First-principles data

ordered PtS0.5Se1.5, ultrathin sheet, -1% biaxial strain in its plane / PBE (remark: doubtful) / ionization energy 5.59 eV
AgAlMn2 (P4/mmm), spins ferromagnetic / LDA / lattice constant a 2.694 Å / lattice constant c 7.300 Å / density 7.669 g/cm³ / mean distance to the nearest neighbour 2.586 Å
AlAsGaN (Pmm2) / r2SCAN / density 4.805 g/cm³ / mean distance to the nearest neighbour 2.097 Å / lattice constant a 3.540 Å / lattice constant b 3.619 Å / lattice constant c 5.008 Å / mean distance from the As site to its 6 nearest neighbours 2.741 Å
Pb4SnTe5 (I4/mmm) / PBEsol / bulk modulus 45 GPa
HfTi3O8 (Cmmm), -1.5% biaxial strain in the (010) plane / GFN1-xTB (tight binding) / calculated smallest direct gap 1.466 eV
Al2BiLaO6 (R32) / LDA / density 7.864 g/cm³ / mean distance to the nearest neighbour 1.993 Å / lattice constant a 5.314 Å / lattice constant c 12.89 Å / mean distance from the Bi site to its 3 nearest neighbours 2.390 Å
Cu2GaAlO4 (P-3m1), -1.2% biaxial strain in the (0001) plane / PBEsol / static dielectric constant 10.0
FeNiO4Sr (Cm) / PBE+U / lattice constant a 18.82 Å / lattice constant b 8.141 Å / lattice constant c 5.283 Å / β of the conventional cell 90.10 °
Cd4MgS6Zn (P3m1) / vdW-DF2 / hole mass (harmonic mean over directions) 0.476 m_e
O5TaV (P2_1/m), at 6 GPa / LDA / calculated band gap 1.54 eV
BrMgNZn (R3m), at 1 GPa / r²SCAN+rVV10 / mean electron effective mass 0.18 m_e
CCaO3 (Pnma), on the lattice of PbCO3 / HSE06@PBE / calculated band gap 6.14 eV